DFT results

formula & case & theory & remark & result \\
\hline
As substituting for Si at the metastable form of the coincidence interface of tetragonal MoSi2(110) with O-terminated α-quartz SiO2(0001) & one solute atom per 1.59 nm², matched at 9:7 surface cells, rotated by 19°, SiO2 strained by 4.4% and 4% & r2SCAN & not checked against measurements; an idealized interface, with no sites tried inside the SiO2; the partner has distorted; the clean interface may be only metastable; may not be fully relaxed; the host has moments that may be an artifact & ΔE_seg for the lowest-energy segregation site, bulk MoSi2 substitutional reference (negative = attractive) -0.98 eV \\
P in place of Si at the MoSi2(110) (tetragonal) / TiN(111) (N-terminated) coincidence interface & substituting on the most open Si site, one solute atom per 0.71 nm², matched at 4:9 surface cells, rotated by 0.1°, TiN strained by 0.9% and 0.6% & r2SCAN & not checked against measurements; an idealized interface, with no sites tried inside the TiN & E_seg relative to a substitutional site in bulk MoSi2 (negative if bound) -0.49 eV \\
Co substituting for Mo at the (211) twin boundary in C11b MoSi2 & substituting on the most open Mo site, one solute atom per 0.85 nm² & r2SCAN & not checked against measurements & E_seg relative to a substitutional site in bulk MoSi2 (negative if bound) -0.16 eV \\